Calculated properties

1. rhombohedral Mo₂PTe₂ (R3̄m, No. 166): PBE+D3(BJ) (remark: doubtful) length of lattice vector c 26.08 Å
2. monoclinic AlGa₃As₄ (Cm, No. 8): MACE-MPA-0 (machine-learned potential) volume 23.7 Å³ per atom